r2SCAN run on Al2Pt4ScTi (P4/mmm) (remark: without LO-TO splitting) finished: highest zone-center phonon = 310 cm-1